Calculated properties

r2SCAN gives a defect pair of a Be monovacancy and a B substitutional on Be in bromellite (BeO) (charge state -1) (remark: such values missed their lab check, which had only other elements) an initial-state ΔEB(Be 1s) w.r.t. perfect crystal (avg. of 2 atoms at r = 2.3 Å from defect center, lower-valued of 2 site types at this r) of -0.80 eV, an initial-state ΔEB(Be 1s) w.r.t. perfect crystal (avg. of 2 atoms at r = 2.3 Å from defect center, higher-valued of 2 site types at this r) of -0.53 eV, a ΔEB(Be 1s) w.r.t. perfect bulk (initial-state approx., 1 atom, 3.3 Å from defect center) of -1.10 eV, an initial-state contribution to the Be 1s XPS binding-energy shift from the pristine crystal, averaged over 2 atoms 3.5 Å from the defect centre of -1.12 eV and an initial-state contribution to the Be 1s XPS binding-energy shift from the pristine crystal, averaged over 2 atoms 3.8 Å from the defect centre of -1.10 eV.